Calculated properties

Calculations on C3H6N4O5 (P21/c) with r2SCAN+rVV10 shifted to the HSE06 gap yield a refractive index at 589 nm (at 37° from c) of 1.67, a refractive index at 589 nm (along b) of 1.71 and a refractive index at 589 nm (at 13° from a) of 1.77.
With r2SCAN+U shifted to the HSE06 gap, we obtain for MnGeTeO$_{6}$ (#149) a refractive index at 589 nm (across c) of 1.97 and a refractive index at 589 nm (along c) of 1.90.
Calculations on CuSeO$_{3}$ (#61) with r2SCAN shifted to the HSE06 gap yield a refractive index at 589 nm (along a) of 2.22, a refractive index at 589 nm (along b) of 2.18 and a refractive index at 589 nm (along c) of 1.86.
With r2SCAN shifted to the HSE06 gap, we obtain for Cu$_{2}$LuO$_{4}$ (#15) a refractive index at 589 nm (at 61° from c) of 3.25, a refractive index at 589 nm (at 17° from a) of 3.83 and a refractive index at 589 nm (along b) of 4.02.
With r2SCAN shifted to the HSE06 gap + spin-orbit coupling, we obtain for TlK$_{2}$RbI$_{4}$ (#10) a refractive index at 589 nm (nearly perpendicular to the bc plane) of 1.94, a refractive index at 589 nm (along b) of 1.95 and a refractive index at 589 nm (at 6° from c) of 1.96.
With r2SCAN shifted to the HSE06 gap, we obtain for orthorhombic TiGd$_{2}$O$_{5}$ a refractive index at 589 nm (along a) of 2.05, a refractive index at 589 nm (along b) of 2.04 and a refractive index at 589 nm (along c) of 2.06.
With r2SCAN+rVV10 shifted to the HSE06 gap, we obtain for Bi$_{2}$Pb$_{3}$Te$_{2}$Se$_{4}$ (#166) a refractive index at 589 nm (across c) of 6.51 and a refractive index at 589 nm (along c) of 5.65.
With r2SCAN shifted to the HSE06 gap, we obtain for NaLi$_{2}$N$_{2}$H$_{3}$ (#6) a refractive index at 589 nm (at 43° from a) of 1.73, a refractive index at 589 nm (along b) of 1.76 and a refractive index at 589 nm (at 31° from c) of 1.81.